β-Si3N4(0001) with 6.0 NH2 and 6.0 NH per nm², C atom (in C3H9AlNO; bonded to H, O and 2 C) of the adsorbed product of the step N-AlMe(OiPr)* + NH3 → N-Al(NH2)(OiPr)* + CH4 (earlier: AlMe2(OiPr) monomer binds at N-H and loses Me as CH4), coverage 0.67 per nm² by r2SCAN ΔSCF on r2SCAN+rVV10 geometries (remark: not checked against measurements; the product may have lower forms) => core-level C 1s binding-energy shift (relative to C bonded to H, O and 2 C in gaseous AlMe2(OiPr)) -1.51 eV, initial-state part of the C 1s shift (relative to C bonded to H, O and 2 C in gaseous AlMe2(OiPr)) -0.48 eV, final-state (screening) part of the C 1s shift (relative to C bonded to H, O and 2 C in gaseous AlMe2(OiPr)) -1.03 eV
adsorbate-free W (110) facet, C atom (in C4F3; bonded to F and C, and to 3 W of the surface) of reacted hexafluorobutadiene (split into 3 × F (on W) and C4F3 (on W)), coverage 0.88 per nm² by RPBE ΔSCF on r2SCAN+rVV10 geometries (remark: not checked against measurements; other products may be lower) => core-level C 1s binding-energy shift (relative to C bonded to 2 F and C in gaseous C4F6, after adding the adsorbate-free surface's work function) -5.35 eV
bare CoSi2(111), ending in a Si-Co-Si trilayer, C atom (bonded to 3 F and C) of intact adsorbed CF3COOH, coverage 0.91 per nm² by PBEsol ΔSCF on r2SCAN+rVV10 geometries (remark: not checked against measurements; at best metastable, as a reacted form is lower) => core-level C 1s binding-energy shift (relative to C bonded to 3 F and C in gaseous CF3COOH, after adding the adsorbate-free surface's work function) -1.99 eV
amorphous InGaZnO4 with 6.9 OH per nm², C atom (bonded to H, 2 C and Zr; one of 5 alike) of intact adsorbed ZrCp(NMe2)3, coverage 0.86 per nm² by HSE06 ΔSCF on r2SCAN+rVV10 geometries (remark: not checked against measurements; one small patch, and a learned potential made the glass; the surface is metastable, as it has a lower form; at best metastable, as a reacted form is lower) => core-level C 1s binding-energy shift (relative to C bonded to H, 2 C and Zr in gaseous ZrCp(NMe2)3) 0.26 eV
hydroxylated α-cristobalite SiO2(101) (single silanols, 4.9 OH/nm²), C atom (in C7H12HfNS; bonded to 3 H and N; one of 2 alike) of the adsorbed product of the step O-Hf(C5H5)(NMe2)2* + H2S → O-Hf(C5H5)(NMe2)(SH)* + HNMe2 (earlier: HfCp(NMe2)3 binds at O-H and loses NMe2 as HNMe2), coverage 0.61 per nm² by HSE06 ΔSCF on r2SCAN+rVV10 geometries (remark: not checked against measurements; the product may have lower forms) => core-level C 1s binding-energy shift (relative to C bonded to 3 H and N in gaseous HfCp(NMe2)3) 0.27 eV
bare (0001) surface of α-Al2O3, C atom (in CH3Al; bonded to 3 H and Al) of reacted AlMe3 (split into CH3Al (on O) and 2 × CH3 (on Al)), coverage 0.73 per nm² by PBEsol ΔSCF on r2SCAN+rVV10 geometries (remark: not checked against measurements; other products may be lower) => core-level C 1s binding-energy shift (relative to C bonded to 3 H and Al in gaseous AlMe3) -1.26 eV
adsorbate-free Ir (111) facet, C atom (bonded to 3 H and N; one of 6 alike) of intact adsorbed HfCp(NMe2)3, coverage 0.98 per nm² by RPBE ΔSCF on r2SCAN+rVV10 geometries (remark: not checked against measurements) => core-level C 1s binding-energy shift (relative to C bonded to 3 H and N in gaseous HfCp(NMe2)3, after adding the adsorbate-free surface's work function) -0.04 eV
bare Si(100) slab with p(2×2) dimer buckling, C atom (bonded to H and 2 C, and to Si of the surface; one of 2 alike) of intact adsorbed MgCp2, coverage 0.85 per nm² by r2SCAN ΔSCF on r2SCAN+rVV10 geometries (remark: not checked against measurements; partly dissociated, with a bond stretched by over 18%) => core-level C 1s binding-energy shift (relative to C bonded to H, 2 C and Mg in gaseous MgCp2) -0.07 eV, initial-state part of the C 1s shift (relative to C bonded to H, 2 C and Mg in gaseous MgCp2) 1.84 eV, final-state (screening) part of the C 1s shift (relative to C bonded to H, 2 C and Mg in gaseous MgCp2) -1.91 eV
hexagonal La2O3 (space group P-3m1), C on O's site, charge -2, on the O site with 6 La at 2.73 Å, atom: C with 6 La at 2.67 to 2.69 Å and 6 O at 3.24 to 3.25 Å, part of the defect by PBEsol ΔSCF on r2SCAN geometries (remark: such values missed their lab check) => core-level C 1s binding-energy shift (relative to C on La's site at charge +1) -9.26 eV
hydroxylated monoclinic HfO2(-111), with 2.3 terminal OH and 2.3 bridging OH per nm², C atom (bonded to 3 H and Si; one of 6 alike) of intact adsorbed SiMe3(NHSiMe3), coverage 0.76 per nm² by PBEsol ΔSCF on r2SCAN+rVV10 geometries (remark: not checked against measurements) => core-level C 1s binding-energy shift (relative to C bonded to 3 H and Si in gaseous SiMe3(NHSiMe3)) -0.25 eV
diamond-cubic Ge (space group No. 227), interstitial H next to a substitutional C atom, at the measured lattice, charge -1, atom: C with 1 H at 1.10 Å and 3 Ge at 2.05 Å, part of the defect by HSE06 ΔSCF on r2SCAN geometries (remark: such values missed their lab check; one k-point can split like atoms by about 0.3 eV) => core-level C 1s binding-energy shift (relative to C on Ge's site at charge 0) -0.77 eV
C (space group Fd-3m), N on C's site, charge -1, atom: C with 3 C at 1.45 to 1.46 Å, 2.2 Å from the defect by HSE06 ΔSCF on r2SCAN geometries (remark: such values missed their lab check) => core-level C 1s binding-energy shift (relative to the perfect crystal) -5.17 eV